DFT results

r2SCAN gives C2CoNaO6 [R-3] (spin polarisation off) an energy of formation of -1.54 eV/atom.
r2SCAN+rVV10 predicts that Tl2SnSb2Se6 [P-3] has an energy of formation of -0.39 eV/atom.
r2SCAN+rVV10 gives NaO4Ru2 [P-1] an energy of formation of -1.28 eV/atom.
r2SCAN+rVV10 gives AuCl3CsRb3 [Pm-3m] an energy of formation of -1.73 eV/atom.
r2SCAN gives half-Heusler MgNaP an energy of formation of -0.68 eV/atom.
r2SCAN predicts that Fe3HZn [Pm-3m] has an energy of formation of -0.02 eV/atom.
PBE gives RhSi5C4 [P-4m2] an energy of formation of -0.07 eV/atom.
r2SCAN predicts that HKO3Se [P-1] has an energy of formation of -1.29 eV/atom. Experiment gives HKO3Se (phase not stated) a formation enthalpy of -773.49 kJ/mol (polycrystal, 298.15 K, solution calorimetry).
r2SCAN predicts that B2Ir8Lu5Os3 [P-6m2] has an energy of formation of -0.71 eV/atom.
r2SCAN gives vacancy-ordered double perovskite Br6Cs2Pt [Fm-3m] an energy of formation of -1.24 eV/atom.
r2SCAN+rVV10 predicts that O6Rb2SiTe [P-31c] has an energy of formation of -1.94 eV/atom.
r2SCAN predicts that NaCu3S2 [P21/m] has an energy of formation of -0.46 eV/atom.
PBE predicts that Au3Dy2In2Pt [Pn-3m] has an energy of formation of -0.76 eV/atom.
PBE gives AlAsO4 [F-43m] an energy of formation of -1.92 eV/atom. Experiment gives AlAsO4 (P3121) a formation enthalpy of -2.4721 eV/atom (298.15 K).
r2SCAN gives CuDySb2 [P4/nmm] an energy of formation of -0.69 eV/atom.
r2SCAN predicts that UHf2ZrN4 [R-3m] has an energy of formation of -1.86 eV/atom.